Simulation summary

Ge<sub>4</sub>S<sub>3</sub>Te (R-3m) by DFT (r2SCAN) -> heat of formation -0.1 eV per atom
K2ReI6 (Fm-3m) by DFT (r2SCAN) (remark: doubtful: it includes the strain energy of another functional's geometry) -> heat of formation -0.9 eV per atom
Hf<sub>3</sub>SnSSe<sub>7</sub>, two-dimensional (2D) nanosheet by DFT (PBEsol) -> heat of formation -1.1 eV per atom
CoIrNi<sub>2</sub>Ge<sub>4</sub> (Pm) by MACE-MPA-0 (machine-learned potential) -> heat of formation -0.3 eV per atom
Gd2RuMnO6 (Fm-3m) by DFT (LDA) -> heat of formation -2.5 eV per atom
MgSiO3 (R3c) by DFT (PBE) (remark: doubtful: it includes the strain energy of another functional's geometry) -> heat of formation -2.6 eV per atom; vs lab value: MgSiO3 (enstatite, Pbca): formation enthalpy -1545.6 kJ/mol, or -3.2038 eV/atom (298 K, assessed for consistency with phase equilibria)
FeNiCu<sub>3</sub>Al<sub>5</sub> (Cm) by DFT (PBE) -> heat of formation -0.2 eV per atom
Sc2InY2N5 (R-3m) by DFT (PBE) (remark: doubtful: it includes the strain energy of another functional's geometry) -> heat of formation -1.4 eV per atom
Pd<sub>2</sub>SeTe, two-dimensional (2D) nanosheet by DFT (r2SCAN) -> heat of formation -0.2 eV per atom
ScCr<sub>3</sub>ZnO<sub>8</sub> (P6<sub>3</sub>mc) by PBE+U -> heat of formation -2.4 eV per atom
MoSn<sub>2</sub>Te<sub>6</sub> (R-3) by DFT (r2SCAN) (remark: doubtful: it includes the strain energy of another functional's geometry) -> heat of formation -0.1 eV per atom
InGaPAs (Pmm2) by PET-OMAD-S (machine-learned potential) -> heat of formation -0.3 eV per atom
CoMg<sub>5</sub>O<sub>6</sub> (P3m1) by DFT (LDA) (remark: doubtful: it includes the strain energy of another functional's geometry) -> heat of formation -2.6 eV per atom
CuGaS2 (P3m1) by PET-OMAD-S (machine-learned potential) -> heat of formation -0.5 eV per atom
PtNi2 (P-3m1) by DFT (PBEsol) (remark: doubtful: it includes the strain energy of another functional's geometry) -> heat of formation 0.0 eV per atom
Ba<sub>2</sub>RuTaO<sub>6</sub> (P4/mmm) by DFT (PBE) -> heat of formation -2.6 eV per atom